First-principles data

Calculations on Zr2ZnAs (P21/m) with r²SCAN yield a minimum Zn–As interatomic distance of 2.55 Å, a minimum Zr–Zn interatomic distance of 2.73 Å and a minimum Zr–As interatomic distance of 2.76 Å.